Within HSE06, a neutral indium vacancy (9-fold site) in In4Ca3Ge2 (P31m) (27-atom cell, from the pure elements) (remark: doubtful: it includes the strain energy of another functional's geometry) is found to have a defect formation enthalpy ΔHf of 0.34 eV.